Simulation summary

| Compound | Space group | Case | Method | Remark | Calculated bandgap energy [eV] |
|---|---|---|---|---|---|
| Rb3RhH6 | Fm-3m | (110) surface, 9.1 Å film | HSE06 | - | 3.1 |
| SrCaZnAs2 | Cmc21 | (110) surface, 8.2 Å film | LDA | - | 1.0 |
| BiCaMg | - | (100) slab, about 9 Å thick (on the ordered crystal's own axes), with Ba for the outermost Ca | PBEsol | - | 0.0 |
| Ru<sub>2</sub>Si(001) surface | C2/m, No. 12 | 5.4 Å film | PBEsol | - | 0.0 |
| HfZrSeO5 | Pm | - | vdW-DF-C09 | - | 0.9 |
| MoO<sub>4</sub>Ta(100) surface | Cmmm, No. 65 | 6.9 Å film | HISS | - | 0.0 |
| GaGe<sub>2</sub>V<sub>5</sub>(101) surface | I4/mcm, No. 140 | 10.6 Å film | SOGGA | - | 0.0 |
| BaMg2AuAg | I4mm | - | r2SCAN | - | 0.0 |
| AlIrTaTc(110) surface | F-43m, No. 216 | 6.5 Å film | HSE12s | - | 0.0 |
| Br<sub>4</sub>I<sub>2</sub>K<sub>2</sub>Te | C2/m, No. 12 | - | MN15 | - | 4.0 |
| Co2Ag | P-3m1 | (10-10) surface, 6.8 Å film | HSE06 | - | 0.0 |
| GaO<sub>2</sub>Pd(11-20) surface | R-3m, No. 166 | 8.8 Å film | HSE06 | - | 0.0 |
| Pb<sub>4</sub>S<sub>3</sub>Se<sub>2</sub>Sn<sub>4</sub>Te<sub>3</sub> | Pm, No. 6 | - | LDA (VWN) | doubtful: the gap is so narrow that the bands may be crossed or inverted | 0.1 |
| CdGaSbTe | R3m | - | WC | - | 0.0 |
| CdGeS<sub>4</sub>Tl<sub>2</sub> | I-42m, No. 121 | - | PBEsol | - | 0.7 |
| Ag<sub>3</sub>Al<sub>2</sub>Au<sub>8</sub>(010) surface | Cmmm, No. 65 | 7.5 Å film | HSE06 | - | 0.0 |